| Compound | Symmetry | System | Method | Remark | Result |
|---|---|---|---|---|---|
| α-quartz SiO2 | P3221 | Ag on Si's site, charge +1, spin 1, about C1 symmetry, nucleus: O with 2 Si at 1.60 to 1.62 Å, 2.54 Å from the atom with the most spin | DD-PBE0 on HSE06 geometries | a lower, rearranged state exists; may be spin-contaminated | Fermi contact hyperfine coupling a_iso of ¹⁷O -2.15 MHz; ¹⁷O dipolar hyperfine coupling T (A∥ = a_iso + 2T) -4.86 MHz; ¹⁷O CQ -5.38 MHz; integrated spin magnetization in the atom's Voronoi volume 0.048 electrons |
| MgO | Fm-3m | Sc on Mg's site next to a vacancy of Mg, charge +1, spin 1, about C2v symmetry, nucleus: O with 5 Mg at 2.04 to 2.08 Å, 3.04 Å from the atom with the most spin, mean of 2 alike | hybrid DFT (HSE06) | HSE06, which gave the structure, may spread the hole too far | Fermi contact hyperfine coupling a_iso of ¹⁷O -6.34 MHz; ¹⁷O dipolar hyperfine coupling T (A∥ = a_iso + 2T) -8.44 MHz; ¹⁷O CQ -1.32 MHz; η_EFG 0.51; integrated spin magnetization in the atom's Voronoi volume 0.111 electrons; spin-up minus spin-down s occupation in the atom's PAW sphere 0.003 electrons |
| monoclinic ZrO₂ | P2₁/c | Ti-for-Zr substitution complexed with an O-site vacancy, charge +1, spin 1/2, on the O site with 3 Zr at a mean 2.09 Å, about C1 symmetry, nucleus: O with 1 Ti at 2.02 Å and 3 Zr at 2.15 to 2.27 Å, 2.02 Å from the atom with the most spin | r2SCAN on HSE06 geometries | in a test radical the isotropic part was over 25% off the all-electron value | Fermi contact hyperfine coupling a_iso of ¹⁷O -3.47 MHz; ¹⁷O dipolar hyperfine coupling T (A∥ = a_iso + 2T) -3.03 MHz |
| monoclinic Ga₂O₃ | - | Ir-for-Ga substitution, charge +2, spin 1, on the Ga site with 6 O at a mean 2.00 Å, about Cs symmetry, nucleus: O with 1 Ir at 1.93 Å and 3 Ga at 1.94 to 2.22 Å, 1.93 Å from the atom with the most spin | hybrid DFT (HSE06) | - | Fermi contact hyperfine coupling a_iso of ¹⁷O -3.37 MHz; ¹⁷O dipolar hyperfine coupling T (A∥ = a_iso + 2T) 5.06 MHz; ¹⁷O CQ -4.07 MHz; η_EFG 0.62; integrated spin magnetization in the atom's Voronoi volume 0.103 electrons; spin-up minus spin-down s occupation in the atom's PAW sphere 0.001 electrons |
| ordered Hf₀.₅Zr₀.₅O₂ | Pc | Ti-for-Hf substitution complexed with an Y-for-Hf substitution, polar orthorhombic phase, Hf and Zr in alternate (001) planes, charge 0, spin 1/2, about C1 symmetry, nucleus: O with 2 Hf at 2.06 to 2.13 Å and 1 Zr at 2.18 Å, 2.7 Å from the atom with the most spin | PBEsol on HSE06 geometries | a lower, rearranged state exists | Fermi contact hyperfine coupling a_iso of ¹⁷O -4.87 MHz; ¹⁷O dipolar hyperfine coupling T (A∥ = a_iso + 2T) -10.3 MHz; ¹⁷O CQ 0.75 MHz; integrated spin magnetization in the atom's Voronoi volume 0.065 electrons |
| cassiterite (SnO₂) | - | Ga-for-Sn substitution complexed with a Ta-for-Sn substitution, charge +1, spin 1/2, about Cs symmetry, nucleus: O with 1 Ga at 2.16 Å and 2 Sn at 2.19 to 2.21 Å, with the most spin | DD-PBE0 on HSE06 geometries | - | Fermi contact hyperfine coupling a_iso of ¹⁷O -52.4 MHz; ¹⁷O dipolar hyperfine coupling T (A∥ = a_iso + 2T) -132 MHz; ¹⁷O CQ -13.3 MHz; integrated spin magnetization in the atom's Voronoi volume 0.901 electrons |
| cubic Y2O3 | Ia-3 | Ge on Y's site next to Ge on Y's site, charge +1, spin 1/2, on the Y site with 6 O at a mean 2.28 Å and the Y site with 6 O at a mean 2.28 Å, about C1 symmetry, nucleus: O with 3 Y at 2.17 to 2.23 Å, 2.6 Å from the atom with the most spin | hybrid DFT (HSE06) | this charge is never the stable one | Fermi contact hyperfine coupling a_iso of ¹⁷O -43.2 MHz; ¹⁷O dipolar hyperfine coupling T (A∥ = a_iso + 2T) -10.4 MHz; ¹⁷O CQ -1.97 MHz; η_EFG 0.12; integrated spin magnetization in the atom's Voronoi volume 0.079 electrons; spin-up minus spin-down s occupation in the atom's PAW sphere 0.005 electrons |
| monoclinic HfO₂ | - | La-for-Hf substitution complexed with a S-for-O substitution, charge 0, spin 1/2, on the O site with 3 Hf at a mean 2.08 Å, about C1 symmetry, nucleus: O with 3 Hf at 2.09 to 2.23 Å and 1 La at 2.42 Å, 3.01 Å from the atom with the most spin | hybrid DFT (HSE06) | this charge is never the stable one | Fermi contact hyperfine coupling a_iso of ¹⁷O -6.80 MHz; ¹⁷O dipolar hyperfine coupling T (A∥ = a_iso + 2T) -3.73 MHz; ¹⁷O CQ 0.86 MHz; η_EFG 0.31; integrated spin magnetization in the atom's Voronoi volume 0.026 electrons; spin-up minus spin-down s occupation in the atom's PAW sphere 0.001 electrons |
| wurtzite ZnO | P63mc | Cu on Zn's site next to N on O's site, charge -1, spin 1/2, about C3v symmetry, nucleus: O with 4 Zn at 1.95 to 2.03 Å, 4.91 Å from the atom with the most spin, mean of 3 alike | hybrid DFT (HSE06) | - | Fermi contact hyperfine coupling a_iso of ¹⁷O -5.50 MHz; ¹⁷O dipolar hyperfine coupling T (A∥ = a_iso + 2T) -0.93 MHz; ¹⁷O CQ 0.56 MHz; η_EFG 0.16; integrated spin magnetization in the atom's Voronoi volume 0.005 electrons; spin-up minus spin-down s occupation in the atom's PAW sphere 0.001 electrons |
| tetragonal SrTiO3 | I4/mcm | Ni on Ti's site, charge -1, spin 1/2, about C1 symmetry, nucleus: O with 1 Ti at 1.91 Å, 1 Ni at 1.94 Å and 4 Sr at 2.66 to 2.79 Å, 1.94 Å from the atom with the most spin | r2SCAN on HSE06 geometries | some of the distortion may be the host's own; in a test radical the isotropic part was over 25% off the all-electron value | Fermi contact hyperfine coupling a_iso of ¹⁷O -13.9 MHz; ¹⁷O dipolar hyperfine coupling T (A∥ = a_iso + 2T) 0.86 MHz |
| sinoite (Si₂N₂O) | - | C-for-N substitution complexed with antisite O on the N sublattice, charge +1, spin 1/2, about C1 symmetry, nucleus: O with 2 Si at 1.61 to 1.63 Å, 2.76 Å from the atom with the most spin | r2SCAN on HSE06 geometries | in a test radical the isotropic part was over 25% off the all-electron value | Fermi contact hyperfine coupling a_iso of ¹⁷O -19.3 MHz; ¹⁷O dipolar hyperfine coupling T (A∥ = a_iso + 2T) -3.75 MHz |
| rutile TiO₂ | - | Pd-for-Ti substitution, charge +1, spin 1/2, about C1 symmetry, nucleus: O with 3 Ti at 1.92 to 2.05 Å, 2.76 Å from the atom with the most spin, mean of 2 alike | r2SCAN on HSE06 geometries | a lower, rearranged state exists; in a test radical the isotropic part was over 25% off the all-electron value | Fermi contact hyperfine coupling a_iso of ¹⁷O -4.04 MHz; ¹⁷O dipolar hyperfine coupling T (A∥ = a_iso + 2T) -4.72 MHz |
| tetragonal GeO₂ | - | Tc-for-Ge substitution, charge +1, spin 1, about C2h symmetry, nucleus: O with 1 Tc at 1.91 Å and 2 Ge at 1.91 Å, 1.91 Å from the atom with the most spin, mean of 2 alike | PBEsol on HSE06 geometries | the ground state is unsure | Fermi contact hyperfine coupling a_iso of ¹⁷O 2.75 MHz; ¹⁷O dipolar hyperfine coupling T (A∥ = a_iso + 2T) 2.11 MHz; ¹⁷O CQ 4.13 MHz; integrated spin magnetization in the atom's Voronoi volume 0.013 electrons |
| tetragonal HfSiO₄ | I4₁/amd | La-for-Hf substitution, charge 0, spin 1/2, about C1 symmetry, nucleus: O with 1 Si at 1.59 Å, 1 Hf at 2.11 Å and 1 La at 2.45 Å, 2.41 Å from the atom with the most spin | r2SCAN on HSE06 geometries | the defect's images may have set the spin's place; in a test radical the isotropic part was over 25% off the all-electron value | Fermi contact hyperfine coupling a_iso of ¹⁷O -10.5 MHz; ¹⁷O dipolar hyperfine coupling T (A∥ = a_iso + 2T) -18.5 MHz |
| α-Al2O3 | R-3c | Ca on Al's site next to Ge on Al's site, charge +2, spin 1, about C1 symmetry, nucleus: O with 3 Al at 1.86 to 1.94 Å, 1 O at 2.13 Å and 1 Ca at 2.15 Å, 5.82 Å from the atom with the most spin | PBEsol on HSE06 geometries | - | Fermi contact hyperfine coupling a_iso of ¹⁷O -22.5 MHz; ¹⁷O dipolar hyperfine coupling T (A∥ = a_iso + 2T) -29.9 MHz; ¹⁷O CQ -5.04 MHz; integrated spin magnetization in the atom's Voronoi volume 0.370 electrons |
| hexagonal La₂O₃ | - | Ge-for-La substitution complexed with the O self-interstitial, charge 0, spin 1/2, about C1 symmetry, nucleus: O with 1 O at 2.19 Å and 5 La at 2.49 to 2.88 Å, with the most spin | hybrid DFT (HSE06) | this charge is never the stable one | Fermi contact hyperfine coupling a_iso of ¹⁷O -88.2 MHz; ¹⁷O dipolar hyperfine coupling T (A∥ = a_iso + 2T) -87.6 MHz; ¹⁷O CQ -9.37 MHz; η_EFG 0.08; integrated spin magnetization in the atom's Voronoi volume 0.571 electrons; spin-up minus spin-down s occupation in the atom's PAW sphere 0.015 electrons |
| BN | F-43m | C on B's site next to O on N's site, charge +1, spin 1/2, about C3v symmetry, nucleus: O with 3 B at 1.53 Å, part of the defect, 2.16 Å from the atom with the most spin | r2SCAN on HSE06 geometries | in a test radical the isotropic part was over 25% off the all-electron value | Fermi contact hyperfine coupling a_iso of ¹⁷O -111 MHz; ¹⁷O dipolar hyperfine coupling T (A∥ = a_iso + 2T) -13.4 MHz |
| zircon-type ZrSiO₄ | - | F-for-O substitution complexed with a F-for-O substitution, charge +1, spin 1/2, about C2 symmetry, nucleus: O with 1 Si at 1.63 Å and 2 Zr at 2.16 to 2.24 Å, 2.24 Å from the atom with the most spin, mean of 2 alike | r2SCAN on HSE06 geometries | this charge is never the stable one; in a test radical the isotropic part was over 25% off the all-electron value | Fermi contact hyperfine coupling a_iso of ¹⁷O 0.86 MHz; ¹⁷O dipolar hyperfine coupling T (A∥ = a_iso + 2T) -0.50 MHz |
| wurtzite AlN | P63mc | Ca on Al's site next to O on N's site, charge +1, spin 1/2, about C1 symmetry, nucleus: O with 3 Al at 1.87 to 1.89 Å and 1 Ca at 2.20 Å, part of the defect, 3.75 Å from the atom with the most spin | PBEsol on HSE06 geometries | - | Fermi contact hyperfine coupling a_iso of ¹⁷O 0.32 MHz; ¹⁷O dipolar hyperfine coupling T (A∥ = a_iso + 2T) -0.10 MHz; ¹⁷O CQ 3.02 MHz; integrated spin magnetization in the atom's Voronoi volume 0.000 electrons |